First-principles data

Task: estimate the r2SCAN+rVV10 result for cesium sodium gallium chloride (Cs₂NaGaCl₆) [P-3m1].
Answer: field gradient Vzz (Cl) 12.5 ×10²¹ V/m², field gradient's asymmetry (Cl) 0.12, quadrupole coupling size (Cl) 24.8 MHz and highest NQR line (Cl) 12.4 MHz

Q: What does r²SCAN give for the Zr-Ta-Ga compound ZrTa₂Ga₄ [I4/mmm]?
A: The colour CIELAB (L*) is 75, the colour CIELAB (a*) is 5, the colour CIELAB (b*) is -3 and the colour CIELAB (C*) is 6.

Task: estimate the r²SCAN result for BaSbO₂Cl [Cmcm].
Answer: mean Bader charge (Ba) 1.62 e, mean Bader charge (Sb) 1.87 e, mean Bader charge (O) -1.33 e and mean Bader charge (Cl) -0.83 e

Q: What does r²SCAN give for strontium nickel phosphide (SrNiP) [P2₁3]?
A: The electrons per atom (filled shells, Ni 3d) is 9.0, the band centre from the Fermi level (filled shells, Ni 3d) is -2.01 eV, the electrons per atom (filled shells, P 3p) is 4.4 and the band centre from the Fermi level (filled shells, P 3p) is -3.58 eV.

Task: estimate the r²SCAN result for InTaF6 [Fm-3m].
Answer: elastic constant (C11) 29.5 GPa, elastic constant (C12) 6.3 GPa and elastic constant (C44) 0.2 GPa

Q: What does r²SCAN give for cerium plutonium oxide (CePu₂O₆) [P-3m1]?
A: The electron density of states mass is 7.9 m_e, the effective density of conduction states at 300 K is 5.5e+20 per cm³, the distance to the next conduction band of its spin is 0.00 eV, the distance to the conduction bottom of the other spin is 0.15 eV, the hole mass is 3.2 m_e and the hole density of states mass is 2.0 m_e.

Q: What does r2SCAN+rVV10 give for CeOI [P4/nmm]?
A: The site moments (Ce) is 0.94 μB.

Task: estimate the HSE result for CsBaUO4 [I4mm].
Answer: theoretical least direct gap 3.61 eV

Task: estimate the r2SCAN+rVV10 result for francium sodium europium bromide (Fr₂NaEuBr₆) [Fm-3m].
Answer: field gradient Vzz (Fr) -0.56 ×10²¹ V/m², field gradient's asymmetry (Fr) 0.00, field gradient Vzz (Na) 0.007 ×10²¹ V/m², field gradient's asymmetry (Na) 0.00, quadrupole coupling size (Na) 0.017 MHz and highest NQR line (Na) 0.009 MHz

Task: estimate the r²SCAN result for the Hf-V-Pd compound HfVPd₆ [P4/mmm].
Answer: plasma frequency 3.42 eV, rms Fermi velocity 4.95 ×10⁵ m/s, resistivity times mean free path 24.1 ×10⁻¹⁶ Ω m², lowest plasma frequency 3.23 eV, highest plasma frequency 3.50 eV and resistivity times mean free path along best axis 22.6 ×10⁻¹⁶ Ω m²

Task: estimate the r2SCAN+U result for YMn₃(BO₃)₄ [R3].
Answer: energy above hull 28 meV/atom and density 4.10 g/cm³

Q: What does r2SCAN+rVV10 give for C₄H₁₈Cl₃GdN₆O₈ [C2/c]?
A: The energy above hull is 38 meV/atom, the cohesive energy is 4.31 eV/atom and the density is 2.18 g/cm³.

Q: What does r²SCAN give for BaGe₂F₆ [C2/c]?
A: The electron effective mass is 3.20 electron masses.

Q: What does r²SCAN give for the Y-Pd-Al compound Y₂Pd₄Al₅ [Fmmm]?
A: The plasma frequency is 3.54 eV, the rms Fermi velocity is 5.45 ×10⁵ m/s, the resistivity times mean free path is 22.4 ×10⁻¹⁶ Ω m², the lowest plasma frequency is 3.41 eV, the highest plasma frequency is 3.67 eV and the resistivity times mean free path along best axis is 21.6 ×10⁻¹⁶ Ω m².

Task: estimate the r2SCAN+rVV10 result for C₁₂H₁₂N₄O₈P₂Zn₂ [P2₁/c].
Answer: electron mass (at 16° from c) 3.9 m_e and electron mass (at 16° from the normal to the bc plane) 34 m_e

Task: estimate the r²SCAN result for calcium platinum germanide (Ca₃PtGe₃) [C2/m].
Answer: mean Bader basin volume (Ca) 14.3 Å³, mean Bader basin volume (Pt) 27.9 Å³ and mean Bader basin volume (Ge) 28.8 Å³